We ran BEEF-vdW on a neutral Sb vacancy in In3As2Sb [P63mc] (pure-element reservoirs, 36-atom supercell) (remark: doubtful: it includes the strain energy of another functional's geometry) and found that its ΔEf is 1.09 eV.

We ran hybrid DFT (HSE06) on a neutral Al vacancy in ordered In0.875Al0.125 [Fm-3m] (Al-rich limit, 32-atom supercell) (remark: doubtful: it includes the strain energy of another functional's geometry) and found that its ΔEf is -0.45 eV.

When a neutral Sc vacancy in Mg3Sc3Rh2 [P-62m] (pure-element reservoirs, 24-atom supercell) is calculated with DFT-PBEsol, the ΔEf is 2.78 eV.

When a neutral O vacancy (site 3 of 8) in ordered Mg0.625Zn0.375O [Pm] (pure-element reservoirs, 32-atom supercell) is calculated with DFT-PBEsol, the ΔEf is 4.88 eV.